Calculated properties

compound  space group  case  theory  V/N [Å^3/atom]
Cd2CuGaSe4  I-42m, #121  -  DFT-PBE  26
ordered Hf0.5Ti0.5O2  Pmn2_1, #31  at 20 gigapascals  PET-OMat-S (machine-learned potential)  11